Calculated properties

According to rev-vdW-DF2, HCOOH(ads) → COOH(ads) + H(ads) on Mo(110) at a Cl precoverage of 5.3 nm⁻² (surface cell area 1.12 nm²) (remark: this method missed its lab check on clean surfaces' barriers; the barrier may be too high, as the path starts above the reactants' lowest state; the layer rearranges into a higher form than its reference, and a lower one may exist) has a reverse barrier referenced to the products adsorbed separately of 0.89 eV and a transition-state destabilization relative to the clean surface, both energies referenced to the gas (positive = less stable) of 0.58 eV.